[r2SCAN meta-GGA] Cu2ZnSiSeS3 (space group No. 7): density = 4.40 g/cm³, energy above competing phases = 11 meV/atom, cohesive energy = 3.79 eV/atom